Computed values

Compound, Symmetry, Case, Functional, Magnetic moment [μB/atom]
Ga2Rh3Mn, P-3m1, spins parallel, WC, 0.72